DFT results

crystal & space group & system & theory & distance from the Cl atom to its nearest neighbour, Ge (charge +1) [Å] & displacement of the Cl atom from the lattice site (charge +1) [Å] & distance from the Cl atom to its nearest neighbour, Ge (charge -1) [Å] & displacement of the Cl atom from the lattice site (charge -1) [Å] \\
\hline
α-GeSe & Pnma & Cl on Se's site & r2SCAN+rVV10 & 2.50 & 0.23 & 2.38 & 0.19 \\